Calculated properties

When trigonal RhPt<sub>2</sub>Ga<sub>2</sub> in P-3m1, No. 164 is calculated with PBEsol+DMFT, the largest lasting moment of a d shell in the paramagnet is 0.013 μB, the largest instantaneous moment of a d shell is 1.145 μB and the mass enhancement of the quasiparticles is 1.048.
When trigonal Sc<sub>2</sub>CF<sub>2</sub> in P-3m1, No. 164 is calculated with r²SCAN+D3(BJ), the volume is 12.2 Å³ per atom.
We ran GGA-PBEsol on LiInO2 in R-3m and found that its computed smallest direct gap is 2.496 eV.
We ran r²SCAN+D3(BJ) on MgZn5Se4Te2 in P31m and found that its mean electron mass is 0.16 electron masses.